Calculated properties

SiH3(NiPr2) on hydroxylated bixbyite In2O3(111) with 3.4 bridging OH per nm², coverage 0.56 per nm², reacted: split into SiH2 (on O) and C6H15N (unbound), 1 Si-H and 1 Si-N bonds opened and 1 N-H bond formed by RPBE-D3//r2SCAN+rVV10 (remark: not checked against measurements; electrons probably enter the slab's conduction band, so it's sensitive to the cell and method; other products may be lower) -> reactive adsorption energy E_ads vs. gas-phase adsorbate (more negative = stronger binding) -2.27 eV
TaCl5 + bare wurtzite ZnO(10-10) system, coverage 0.75 per nm², reacted: split into TaCl3 (on O and Zn) and 2 × Cl (on Zn), 2 Ta-Cl bonds opened by HSE06-D3//r2SCAN+rVV10 (remark: not checked against measurements; other products may be lower) -> reactive adsorption energy E_ads vs. gas-phase adsorbate (more negative = stronger binding) -4.33 eV
clean beta-phase Si3N4(10-10) substrate after WF6 adsorption, coverage 0.76 per nm², reacted: split into WF4 (on N) and 2 × F (on Si), 2 W-F bonds opened by RPBE-D3//r2SCAN+rVV10 (remark: not checked against measurements; other products may be lower) -> reactive adsorption energy E_ads vs. gas-phase adsorbate (more negative = stronger binding) -6.33 eV
acetylacetone (enol) adsorbed on GaN(10-10), with one NH2 on each top Ga and one H on each top N, coverage 1.01 per nm², reacted: split into C5H7O2 (unbound) and H (on N), 1 O-H bond opened by HSE06-D3//r2SCAN+rVV10 (remark: not checked against measurements; other products may be lower) -> reactive adsorption energy E_ads vs. gas-phase adsorbate (more negative = stronger binding) -1.28 eV
BCl3 adsorbed on bare C(100)-(2×1), symmetric-dimer reconstruction, coverage 0.99 per nm², reacted: split into BCl2 (on C) and Cl (on C), 1 B-Cl bond opened by rev-vdW-DF2//r2SCAN+rVV10 (remark: the same calculation in r2SCAN+rVV10 missed its lab check; other products may be lower) -> reactive adsorption energy E_ads vs. gas-phase adsorbate (more negative = stronger binding) -2.63 eV
hexafluoroacetylacetone (enol) adsorbed on Si(110), with one H on each top Si atom, coverage 0.80 per nm², reacted: C5H3O2F6 (with H from the surface, on Si) by ωB97M-V//r2SCAN+rVV10 (remark: not checked against measurements; other products may be lower) -> reactive adsorption energy E_ads vs. gas-phase adsorbate (more negative = stronger binding) -1.75 eV
SOCl2 adsorbed on bare monoclinic HfO2(-111), coverage 0.76 per nm², reacted: split into SOCl (on Hf and O) and Cl (on Hf), 1 S-Cl bond opened by RPBE-D3//r2SCAN+rVV10 (remark: not checked against measurements; other products may be lower) -> reactive adsorption energy E_ads vs. gas-phase adsorbate (more negative = stronger binding) -2.20 eV
SiMe3(NMe2) adsorbed on bare tetragonal SrTiO3(001), TiO2-ended, coverage 0.83 per nm², reacted: split into SiC4H12N (on O and Ti) and CH3 (on Ti), 1 Si-C bond opened by HSE06-D3//r2SCAN+rVV10 (remark: not checked against measurements; the real surface's reconstruction is left out; other products may be lower) -> reactive adsorption energy E_ads vs. gas-phase adsorbate (more negative = stronger binding) -1.97 eV
SiH3(NMe2) adsorbed on bare tetragonal W2N(001), of the β-Mo2N type, coverage 0.68 per nm², reacted: split into SiC2H6N (on W) and 3 × H (on W), 3 Si-H bonds opened by r2SCAN+rVV10 (remark: this method missed its lab check; the surface is metastable, as it has a lower form; other products may be lower) -> reactive adsorption energy E_ads vs. gas-phase adsorbate (more negative = stronger binding) -4.39 eV
NH2 adsorption complex on hydroxylated rutile SnO2(110) (4.7 terminal OH/nm², 4.7 bridging OH/nm²), coverage 0.78 per nm², reacted: NOH3 (with OH from the surface, on Sn) by r2SCAN+rVV10 (remark: not checked against measurements; electrons probably enter the slab's conduction band, so it's sensitive to the cell and method; depends on the slab's thickness; other products may be lower) -> reactive adsorption energy E_ads vs. gas-phase adsorbate (more negative = stronger binding) -0.60 eV
Sn(NMe2)4 adsorbed on fluorinated anatase TiO2(101), with 5.2 terminal F and 5.2 bridging F per nm², coverage 0.86 per nm², reacted: its Sn on 2 F, rearranged, and in the adsorbate 1 Sn-N bond opened and 1 N-N bond formed by rev-vdW-DF2//r2SCAN+rVV10 (remark: not checked against measurements; electrons probably enter the slab's conduction band, so it's sensitive to the cell and method; other products may be lower) -> reactive adsorption energy E_ads vs. gas-phase adsorbate (more negative = stronger binding) -1.26 eV
adsorption of NF3 on bare hexagonal La2O3(0001), coverage 0.83 per nm², reacted: split into NO (with O from the surface, on La and O) and 3 × F (on La), 3 F-N bonds opened by RPBE-D3//r2SCAN+rVV10 (remark: not checked against measurements; other products may be lower) -> reactive adsorption energy E_ads vs. gas-phase adsorbate (more negative = stronger binding) -6.02 eV
WCl5 on the bare Ta-terminated θ-TaN(0001) surface, coverage 1.12 per nm², reacted: split into WCl2 (on Ta) and 3 × Cl (on Ta), 3 W-Cl bonds opened by rev-vdW-DF2 (remark: the same calculation in r2SCAN+rVV10 missed its lab check; the surface is metastable, as it has a lower form; other products may be lower) -> reactive adsorption energy E_ads vs. gas-phase adsorbate (more negative = stronger binding) -9.06 eV